Simulation summary

With DFT (r2SCAN), we obtain for Na2CuSbS3 in P21/c an avg. on-site spring constant k of Na of 28 N/m, an avg. on-site spring constant k of Cu of 68 N/m, an avg. on-site spring constant k of Sb of 181 N/m and an avg. on-site spring constant k of S of 105 N/m. With r2SCAN+U, we obtain for CrF2 (chromium difluoride) in P2_1/c (T = 300 K) an intragranular κ_lat along the a axis (grain size 100 nm) of 3.5 W/m-K, a lattice thermal conductivity κL of an individual 100 nm crystallite along the b axis of 4.0 W/m-K and a lattice thermal conductivity κL of an individual 100 nm crystallite along the c axis of 7.8 W/m-K. Calculations on NbO2 (niobium dioxide) in P2_1/c with DFT (r2SCAN) yield a static dielectric constant κ of 35.9. Measurements on NbO2 (low-temperature phase (distorted rutile), I41/a) find a static permittivity of 28 (in the basal plane, 298 K, IR reflectance oscillator fit). With r2SCAN + SOC, we obtain for electrons in Ba2MgAs2 in Cmc2_1 a maximum PF/τ at room temperature with a Seebeck coefficient of at least 100 μV/K in magnitude of 3.6 ×10¹⁰ W/(m K² s), a maximum PF/τ at 600 K with a Seebeck coefficient of at least 100 μV/K in magnitude of 12 ×10¹⁰ W/(m K² s) and a maximum PF/τ at 900 K with a Seebeck coefficient of at least 100 μV/K in magnitude of 28 ×10¹⁰ W/(m K² s). Calculations on LaTeCl in P4/nmm with r2SCAN+rVV10 (remark: without LO-TO splitting) yield a maximum zone-center phonon frequency (no LO-TO splitting) of 241 cm⁻¹. With DFT (r2SCAN), we obtain for Y2Ag3BiS6 in C2/m a static dielectric constant κ of 36.2. Calculations on SmBi2O4Cl in P4/mmm with DFT (r2SCAN) (remark: 4f levels left out) yield an energy above hull (E_hull) of 0.0 meV per atom, a ρ of 8.07 g/cm3 and a ΔEf with SOC of -2.112 eV atom⁻¹. With DFT (r2SCAN), we obtain for YInS2 in R3m a NLO coefficient d_powder of 18.1 pm/V, a maximum SHG coefficient d for parallel pump and harmonic polarizations of 26.1 pm/V and a Miller's rule coefficient Δ of 0.053 pm/V.